DFT results

Formula, Space group, Method, Result
monoclinic CsCu2I2Br, P21/m, r2SCAN+rVV10, formation energy -0.78 eV/atom
monoclinic HgIF, P21/m, r2SCAN+rVV10, average Hg Bader charge 0.90 e; average I Bader charge -0.19 e; average F Bader charge -0.71 e